Calculated properties

According to r2SCAN shifted to the HSE06 gap, Ca3C3Cl2 (Cmcm) has a direct-transition absorption onset at α = 10 × 10⁴ cm⁻¹ of 2.93 eV. According to r2SCAN+rVV10 shifted to the HSE06 gap, Rb4Hf3S14 (C2/c) has a direct-transition absorption onset at α = 10 × 10⁴ cm⁻¹ of 3.62 eV. According to r2SCAN shifted to the HSE06 gap, Mg2PtO4 (Imma) has a direct-transition absorption onset at α = 10 × 10⁴ cm⁻¹ of 4.41 eV. According to r2SCAN shifted to the HSE06 gap, CaRu(BO3)2 (R-3) has a direct-transition absorption onset at α = 10 × 10⁴ cm⁻¹ of 3.59 eV. At the r2SCAN+U shifted to the HSE06 gap level, K4NiPd3O8 (C2/m) shows a direct-transition absorption onset at α = 10 × 10⁴ cm⁻¹ of 2.94 eV. According to r2SCAN+rVV10 shifted to the HSE06 gap, LiCrP2S7 (C2) has a direct-transition absorption onset at α = 10 × 10⁴ cm⁻¹ of 3.85 eV.